{"formula": "tetragonal B₂La₃N₃Ni₂", "sg": "I4/mmm, #139", "xc": "r2SCAN meta-GGA", "avg. screening shift (Ni 2p3/2) [eV]": -0.16}